Calculated properties

Ca4TeO3 [No. 221] was studied in LDA, where its formation energy equals -2.20 eV/atom.
the lithium nickel silicide Li2Ni3Si [No. 166] was studied in PBEsol (remark: without LO-TO splitting), where its highest zone-center phonon equals 468 cm-1.
In2Ga2TeSe2S [Cm] was studied in HSE06+D3(BJ), where its volume equals 26.5 Å³/atom.
Within r2SCAN+rVV10, defect chalcopyrite manganese gallium sulfide (+3% biaxial strain in the (001) plane) is found to have a largest spin moment on one atom of 4.375 μB, an energy relative to the unstrained cell of 5.617 meV/atom and a mean in-plane stress, positive in tension of 1.352 GPa.
Within PET-OMat-S+D3(BJ) (machine-learned potential), the magnesium cadmium zinc oxide MgCdZn2O4 [No. 156] is found to have an elastic constant C44 of 28.21 GPa, a Poisson's ratio (Hill average) of 0.374, a longitudinal speed of sound in a polycrystal of 5.514 km/s, a transverse speed of sound in a polycrystal of 2.470 km/s and an elastic Debye temperature of 351.7 K.
the hafnium tantalum niobium germanide Hf2TaNbGe2 [No. 71] was studied in r2SCAN, where its lowest optical phonon at the zone centre (negative if imaginary) equals 92.44 cm⁻¹.
Within r2SCAN, In2GaAlSb3As [No. 1] is found to have a hole mass (harmonic mean over directions) of 0.085 m_e, a highest zone-centre vibration of the computed cell of 326.8 cm⁻¹ and an energy of mixing from In3AlSb3As and Ga3AlSb3As in the Cm structure of 2.499 meV/atom.
AgHg2AlS4 [I-42m] was studied in PET-OMat-S+D3(BJ) (machine-learned potential), where its shear modulus (Hill average) equals 16.18 GPa, its Young's modulus (Hill average) equals 44.66 GPa, its elastic constant C11 equals 77.27 GPa, its elastic constant C12 equals 57.73 GPa, its elastic constant C13 equals 55.37 GPa and its elastic constant C33 equals 70.18 GPa.
Within LDA, the gold lead arsenide AuPbAs [No. 156] (on the lattice of AuSbAs) is found to have a theoretical band gap of 0.00 eV.
Within r2SCAN, Ga3AsN2 [No. 156] is found to have a density of 5.872 g/cm³, a mean distance to the nearest neighbour of 2.026 Å, a lattice constant a of 3.434 Å, a lattice constant c of 8.640 Å and a mean distance from the N site to its 4 nearest neighbours of 2.033 Å.
Within PBEsol, RbKAs2F8 [No. 5] is found to have a static dielectric constant of 7.2.
Within HSE06, the Zr-Pd-Al compound Zr2PdAl3 [No. 166] is found to have a formation energy of -0.78 eV/atom.